First-principles data

VBC [P-6m2], -1.2% biaxial strain in the (11-20) plane
functional: DFT-LDA
calculated band gap: 0.00 eV